r2SCAN ΔSCF on r2SCAN+rVV10 geometries run on bare Ru(0001), C atom (bonded to O and 2 C, and to Ru of the surface; C-O 1.39 Å, C-C 1.46 to 1.51 Å, C-surface Ru 2.32 Å; one of 2 alike) of intact adsorbed Ru(acac)3, coverage 0.63 per nm² (remark: its lab check passed, but had no case like this; partly dissociated, with a bond stretched by over 18%) finished: C 1s binding energy (referenced to the Fermi level, calibrated to one measured line) = 285.20 eV
ωB97X-V run on reactant complex of the gas-phase addition MoO2(acac)2 + BCl3 → MoO(BCl2O)(acac)2Cl, singlet; acac: acetylacetonate finished: length of the B–Cl bond that is cleaved in the reaction = 1.85 Å, bond order (Mayer) of the B–Cl bond broken on going from reactants to products = 1.08, Mo–Cl separation for the bond created by the reaction = 3.87 Å, Mo-Cl Mayer bond order (bond formed by the reaction) = 0.04, B–O separation for the bond created by the reaction = 1.51 Å, B-O Mayer bond order (bond formed by the reaction) = 0.77
HSE06 ΔSCF on r2SCAN+rVV10 geometries run on hydroxylated α-cristobalite SiO2(101) (single silanols, 4.9 OH/nm²), C atom (in C12H14Y; bonded to 3 H and C; one of 2 alike) of the adsorbed product of the step O-H* + Y(MeCp)3 → O-Y(MeCp)2* + MeCpH, coverage = 0.61/nm2 (remark: not checked against measurements; the product may have lower forms) finished: core-level C 1s binding-energy shift (relative to C bonded to 3 H and C in gaseous Y(MeCp)3) = -0.53 eV
DD-r2SCAN run on alpha-Al2O3 in R-3c, substitutional Pt on the Al site (Pt(Al)), overall spin moment 1 μB when the defect charge is -4, 0 μB when it is -5 (remark: it has rearranged away from the named sites; one charge is never the lowest (negative U); the same atoms are lower as another defect; an unsure charge correction; one vibration describes it poorly; such barriers missed their lab check, and real ones can be far lower) finished: classical barrier for electron capture at charge state -4 (configuration-coordinate diagram) = 0.01 eV, Marcus barrier for conduction-band electron capture by the -4 charge state = 0.00 eV
HSE06 on r2SCAN geometries run on non-crystalline In–Ga–Zn oxide with [In]:[Ga]:[Zn] = 5:1:6, O atom (bonded to 1 In and 3 Zn at 1.99 to 2.38 Å), non-defective cell, melt-quench realization 7 (remark: such values missed their lab check; a learned potential made the glass; the sign means little, as η is near 1) finished: ¹⁷O QCC (C_Q) = 3.75 MHz
r2SCAN-D4/SMD//B3LYP-D4 run on cleavage of the Ge–O bond by HF in water for the Ge(OH)F2-OSiH3 cluster model of oxidized SiGe, with 3 extra explicit water molecules and 1 M etchant, via an associative route (remark: this method missed its lab check; the change with temperature is unreliable; another path, with a much lower barrier, may be taken instead) finished: lg(k/s⁻¹) per bond from Eyring theory at 80 °C and c(etchant) = 1 mol/L = 6.9
r2SCAN+rVV10 run on antipolar Pbca phase of HfO2 with Sr substituted on 6.25% of the cation sites and 3.12% of the O sites vacant for charge compensation, polar-phase (111) in-plane lattice, ε∥ = +2%, this phase in its lowest-energy epitaxial orientation, single quasirandom Hf30Sr2O62 supercell finished: cell volume divided by the number of cation sites = 34.34 Å3, σin-plane, mean (+ tensile, − compressive) = 6.6 GPa
DD-PBE0 on HSE06 geometries run on wurtzite ZnO in P63mc, Al on Zn's site next to Cu on Zn's site, charge +1, spin 1/2, about Cs symmetry, nucleus: Cu with 4 O at 1.92 to 2.18 Å, part of the defect and with the most spin finished: spin density integrated over the atom's Voronoi cell = 0.778 electrons
ωB97M-V/SMD//B3LYP-D4 with no outer waters run on [Ge(H3SiO4)2(OH)4]²⁻(aq), octahedral, singlet, ligand bound by 2 O, protonated at O ×6; ligand, in any protonation state: silicate finished: HOMO level = -9.971 eV, lowest unoccupied molecular orbital (LUMO) energy (state may be diffuse) = 0.638 eV, implicit-solvent free energy of solvation = -795.4 kJ mol⁻¹, dipole moment in the center-of-mass frame = 5.52 D
PBEsol ΔSCF on r2SCAN+rVV10 geometries run on bare GaAs (110) substrate, F atom (bonded to 2 Ga of the surface) of reacted ClF3 (split into Cl (on As), F (on As) and 2 × F (on Ga)), coverage = 0.74/nm2 (remark: its lab check passed, but had no case like this; other products may be lower) finished: binding energy Eb of the fluorine 1s level with respect to the vacuum level of the surface without adsorbates (calibrated to one measured line) = 689.67 eV
ωB97M-V//r2SCAN+rVV10 run on α-AlF3(01-12) carrying one AlF3 adspecies, reaction Al(CF3COO)* + F* + CF3COOH(g) → Al(CF3COO)2* + HF(g) at the added Al atom (originally bonded to 5 F), periodic surface cell, 1.92 nm² in area (remark: not checked against measurements; a state may be metastable) finished: ΔE_uptake of the ligand = -0.90 eV
r2SCAN+rVV10 run on anatase TiO2 co-doped with 4 Zn and 8 Ta on Ti sites per 12 formula units, lowest-energy configuration found, relaxed to zero stress, space group P-1 (remark: not checked against measurements) finished: O character of the VBM = 0.67, Zn character of the VBM = 0.26, Ta character of the VBM = 0.07, Ta contribution to the conduction band minimum = 0.90, O contribution to the conduction band minimum = 0.10
HSE run on zinc-blende ZnSe in F-43m, vacancy of Zn, net spin 0 μB at charge 0 and 1 μB at charge -1, in a metastable form at charge -1 (remark: such values missed their lab check) finished: reorganisation energy λ for q = -1, starting at the q = 0 equilibrium geometry = 1.92 eV
r2SCAN molecular dynamics run on bare bixbyite Y2O3(111), recoil ejection of O from the surface, PKA: outermost O, 3 O-Y bonds to the surface, recoil energy 12.43 eV at polar angle 25° from the outward normal, random unblocked azimuth, 1.94 nm² cell, 0 K, single MD trajectory finished: normal translational energy En of O at time 52.48 fs = 1.51 eV, normal translational energy En of O at time 64.73 fs = 1.26 eV
r2SCAN+rVV10//rev-vdW-DF2 run on Zr(CH3)2Cp2 adsorbed on Si-terminated ZrSi2(021) (axes c < a < b) (remark: the same calculation in rev-vdW-DF2 missed its lab check) finished: ΔE_ads (negative for stable adsorption) = -1.41 eV, formation energy (reference species: Zr(s), CH4(g), H2(g)) = 10.72 eV
DD-PBE0 run on interstitial H in amorphous In-Si-Zn oxide (In:Si:Zn = 3:1:2) (remark: a learned potential made the glass; not checked against measurements) finished: RMS deviation of the transition level E(+1/-1) from its site average (only the hydride considered at q = -1) = 0.29 eV